Task: estimate the DFT-HSE06 result for the Pt_Si–S_Si center in diamond cubic Si (ground-state configuration in each charge state) (remark: the spin is unsure).
Answer: transition level ε(+/0) measured from the VBM 0.70 eV, pressure dependence of the (+1/0) level above EV, d(ET − EV)/dP -3 meV/GPa and pressure dependence of the (+1/0) level depth below EC, d(EC − ET)/dP -15 meV/GPa

Task: estimate the HISS result for the W_Hf–V_O center in monoclinic HfO2 (P21/c) (O site with Hf coordination number 3 and average bond distance 2.08 Å, supercell moment 2 μB for charge 0, 3 μB for charge -1, metastable atomic arrangement for charge 0) (remark: this method missed its lab check).
Answer: transition level ε(0/-) measured from the VBM 4.97 eV and transition level ε(0/-) measured down from the CBM 1.61 eV

Q: What does DFT-r2SCAN give for Al on Ti's site in anatase TiO2 (I41/amd) (net spin 1 μB at charge 0 and 0 μB at charge -1) (remark: the same atoms are lower as another defect; the host itself traps this carrier about as well; this method missed its lab check)?
A: The transition level ε(0/-) measured from the VBM is 0.11 eV and the transition level ε(0/-) measured down from the CBM is 2.42 eV.

Q: What does r2SCAN+rVV10 with HSE06 band edges give for O_i in rock-salt PbSe (remark: a lower state may be missing; spin-orbit coupling matters here, and is left out; this method missed its lab check)?
A: The transition level ε(0/2-) measured from the VBM is 0.15 eV and the transition level ε(0/2-) measured down from the CBM is 0.57 eV.

Q: What does DD-r2SCAN give for the Sn_Ga–V_Ga center in hexagonal GaN (ground-state configuration in each charge state) (remark: not checked against measurements)?
A: The transition level ε(0/-) measured from the VBM is 1.86 eV, the pressure dependence of the (0/-1) level above EV, d(ET − EV)/dP is -1 meV/GPa and the pressure dependence of the (0/-1) level depth below EC, d(EC − ET)/dP is 39 meV/GPa.

Q: What does DFT-HSE06 give for the Sn_Ga–Zn_Ga center in β-Ga2O3 (ground-state configuration in each charge state) (remark: its two charges lie on unlike sites or axes; not checked against measurements)?
A: The transition level ε(+/0) measured from the VBM is 0.56 eV, the pressure dependence of the (+1/0) level above EV, d(ET − EV)/dP is 0 meV/GPa and the pressure dependence of the (+1/0) level depth below EC, d(EC − ET)/dP is 46 meV/GPa.

Q: What does r2SCAN with HSE06 band edges give for interstitial Co in Al7BN8 (Cm) (an ordered alloy) (remark: a lower state may be missing; less sure for a partly filled d or f shell; an unsure finite-size correction; the host's gap may be too narrow)?
A: The transition level ε(3+/+) measured from the VBM is 0.76 eV and the transition level ε(3+/+) measured down from the CBM is 4.33 eV.

Q: What does DFT-r2SCAN give for interstitial W in α-Al2O3 (R-3c) (net spin 1 μB at charge +3 and 2 μB at charge +2, in a metastable form at charge +3) (remark: one charge is never the lowest (negative U); the same atoms are lower as another defect; this method missed its lab check)?
A: The transition level ε(3+/2+) measured from the VBM is 2.36 eV and the transition level ε(3+/2+) measured down from the CBM is 4.79 eV.

Task: estimate the DD-r2SCAN result for a pair made of an As dopant on a Si site and a vanadium dopant on a Si site in 4H-SiC (at the h site of Si and the k site of Si, spin moment 1 μB in charge state +1 and 2 μB in charge state 0).
Answer: transition level ε(+/0) measured from the VBM 1.61 eV and transition level ε(+/0) measured down from the CBM 1.90 eV

Q: What does DFT-HSE06 give for K_Ga in ordered Ga0.125Al0.875N (Cm) (alloy with an ordered atomic arrangement) (remark: the host's gap may be too narrow)?
A: The transition level ε(2+/+) measured from the VBM is 0.51 eV, the transition level ε(2+/+) measured down from the CBM is 4.72 eV, the transition level ε(+/0) measured from the VBM is 1.16 eV, the transition level ε(+/0) measured down from the CBM is 4.07 eV, the transition level ε(0/-) measured from the VBM is 1.66 eV and the transition level ε(0/-) measured down from the CBM is 3.57 eV.

Task: estimate the DFT-HSE06 result for B on O's site in cubic La2O3 (Ia-3) (remark: r2SCAN misplaces the host's 4f levels; a charge may not be stable; the host's gap may be too narrow).
Answer: transition level ε(-/2-) measured from the VBM 4.73 eV, transition level ε(-/2-) measured down from the CBM 0.21 eV, transition level ε(2-/3-) measured from the VBM 4.77 eV and transition level ε(2-/3-) measured down from the CBM 0.18 eV

Task: estimate the DFT-r2SCAN result for Ir_Ge in argutite (GeO2) (ground-state configuration in each charge state) (remark: not checked against measurements).
Answer: transition level ε(0/-) measured from the VBM 2.12 eV, pressure dependence of the (0/-1) level above EV, d(ET − EV)/dP 13 meV/GPa and pressure dependence of the (0/-1) level depth below EC, d(EC − ET)/dP 38 meV/GPa